First-principles data

Crystal  Case  Method  Remark  Thermochemical threshold at 0 K [eV]
gas-phase dissociative ionization e⁻ + SiCl(NMe2)3 → Si(NMe2)3⁺ + Cl + 2 e⁻  -  ωB97M-V//ωB97X-D3(BJ)  not checked against measurements  9.99
gas-phase ion-pair formation e⁻ + BH2(SMe) → BH2⁺ + SMe⁻ + e⁻  -  CCSD(T)//ωB97X-D3(BJ)  not checked against measurements  11.16
dissociative electron capture by gaseous Zn(NH$_{2}$)$_{2}$ to form the Zn(NH$_{2}$)⁻ anion and neutral NH$_{2}$  -  ωB97M-V//ωB97X-D3(BJ)  not checked against measurements  2.44
gas-phase dissociative electron attachment e⁻ + AcOMe → CH3C(O)OCH2 + H⁻  parent molecule: methyl acetate  ωB97M-V//ωB97X-D3(BJ)  not checked against measurements; a structure keeps a stray imaginary mode  3.41
the gas-phase dissociative electron attachment e⁻ + SiF3Br → SiF2Br⁻ + F  -  CCSD(T)//ωB97X-D3(BJ)  not checked against measurements  4.14
the gas-phase ion-pair formation e⁻ + FeF(CO)2 → FeF(CO)⁻ + CO⁺ + e⁻  -  B2GP-PLYP-D3(BJ)//ωB97X-D3(BJ)  not checked against measurements; a ground state's spin is unsure; spin-contaminated  13.56
gas-phase ion-pair formation e⁻ + AlMe2(NCO) → AlMe(NCO)⁺ + CH3⁻ + e⁻  -  ωB97M-V//ωB97X-D3(BJ)  not checked against measurements  10.31
the gas-phase dissociative electron attachment e⁻ + RuF4 → RuF3 + F⁻  -  CCSD(T)//ωB97X-D3(BJ)  not checked against measurements  0.16
the gas-phase dissociative electron attachment e⁻ + SbH2(tBu) → SbH(tBu)⁻ + H  -  r2SCAN-D4//ωB97X-D3(BJ)  not checked against measurements  1.58
appearance of O⁺ from gaseous WO(OH) under electron impact (co-products: W(OH) + 2 e⁻)  -  CCSD(T)//ωB97X-D3(BJ)  not checked against measurements; a ground state's spin is unsure  21.16
the gas-phase dissociative electron attachment e⁻ + GeMe2(NH2)2 → GeMe2(NH2) + NH2⁻  -  CCSD(T)//ωB97X-D3(BJ)  not checked against measurements  3.08
the gas-phase dissociative ionization e⁻ + FeI2(CO)4 → FeI2(CO)3 + CO⁺ + 2 e⁻  -  PBE0-D3(BJ)//ωB97X-D3(BJ)  not checked against measurements; a ground state's spin is unsure  15.12